Q: What does transition-state theory on optB88-vdW//r²SCAN+rVV10 give for tetrakis(dimethylamido)hafnium adsorbed on a full inhibitor layer of thiophene (bound by thiophene → C4H3S* + ½ H2; 4.7 per nm²), less one molecule per cell, on bare Cu(111) (1.48 nm² cell, gas at 10 Pa) (remark: not checked against measurements; with estimated vibrations)?
A: The log10 of the equilibrium fractional coverage of the molecular (non-dissociated) precursor state at 250 °C, ignoring its reactions is -6.3.

Q: What does transition-state theory on optB88-vdW//r²SCAN+rVV10 give for (cyclopentadienyl)tris(dimethylamido)hafnium adsorbed on a full inhibitor layer of 2,2,6,6-tetramethyl-3,5-heptanedione (enol) (bound by Hthd + OH* → C11H19O2* + H2O; 1.4 per nm²), less one molecule per cell, on a-SiO2 (4.1 OH/nm²) (cell footprint 1.45 nm², gas pressure set to 10 Pa) (remark: not checked against measurements; one patch of a glass that a learned potential made; the slab has a lower form; with estimated vibrations)?
A: The log10 of the equilibrium fractional coverage of the molecular (non-dissociated) precursor state at 250 °C, ignoring its reactions is -3.3.

Task: estimate the transition-state theory on optB88-vdW//r²SCAN+rVV10 result for HfCl4 adsorbed on a full inhibitor layer of pyridine (bound by pyridine → pyridine*; 2.5 per nm²), less one molecule per cell, on bare Ru(0001) (1.57 nm² cell, gas at 10 Pa) (remark: not checked against measurements; with estimated vibrations).
Answer: log10 of the equilibrium fractional coverage of the molecular (non-dissociated) precursor state at 250 °C, ignoring its reactions 0.0

Task: estimate the transition-state theory on HSE06-D3(BJ)//r²SCAN+rVV10 result for tetrakis(dimethylamido)hafnium adsorbed on a full inhibitor layer of aniline (bound by aniline + OH* → C6H6N* + H2O; 4.5 per nm²) on a-Al2O3 (7.2 OH/nm²) (cell footprint 1.11 nm², gas pressure set to 10 Pa) (remark: not checked against measurements; one patch of a glass that a learned potential made; the slab has a lower form; with estimated vibrations).
Answer: log10 of the equilibrium fractional coverage of the molecular (non-dissociated) precursor state at 250 °C, ignoring its reactions -8.8

Task: estimate the transition-state theory on r²SCAN+rVV10 result for bis(ethylcyclopentadienyl)ruthenium adsorbed on a full inhibitor layer of acetylacetone (enol) (bound by Hacac + OH* → C5H7O2* + H2O; 3.1 per nm²) on a-Ta2O5 (4.7 OH/nm²) (cell footprint 1.27 nm², gas pressure set to 10 Pa) (remark: not checked against measurements; crowded by its periodic images; one patch of a glass that a learned potential made; the slab has a lower form; with estimated vibrations).
Answer: log10 of the equilibrium fractional coverage of the molecular (non-dissociated) precursor state at 250 °C, ignoring its reactions -6.4

Q: What does transition-state theory on r²SCAN+rVV10 give for tetraisopropoxohafnium adsorbed on a full inhibitor layer of (dimethylamino)trimethylsilane (bound by SiMe3(NMe2) → SiC5H14N* + ½ H2; 2.0 per nm²) on clean W(110) (cell footprint 1.48 nm², gas pressure set to 10 Pa) (remark: not checked against measurements; with estimated vibrations)?
A: The log10 of the equilibrium fractional coverage of the molecular (non-dissociated) precursor state at 250 °C, ignoring its reactions is -8.8.

Task: estimate the transition-state theory on rev-vdW-DF2//r²SCAN+rVV10 result for MoO2Cl2 adsorbed on a full inhibitor layer of ethanol (bound by EtOH + OH* → C2H5O* + H2O; 4.5 per nm²) on hydroxylated monoclinic ZrO2(-111) with 4.5 bridging OH nm⁻² (cell footprint 1.33 nm², gas pressure set to 10 Pa) (remark: not checked against measurements; with estimated vibrations).
Answer: log10 of the equilibrium fractional coverage of the molecular (non-dissociated) precursor state at 400 °C, ignoring its reactions -4.2

Q: What does transition-state theory on rev-vdW-DF2//r²SCAN+rVV10 give for 2,2,6,6-tetramethyl-3,5-heptanedione (enol) adsorbed on TiN (100), bare (cell footprint 1.78 nm², gas pressure set to 10 Pa) (remark: not checked against measurements)?
A: The log10 of the equilibrium fractional coverage of the molecular (non-dissociated) precursor state at 250 °C, ignoring its reactions is 0.0.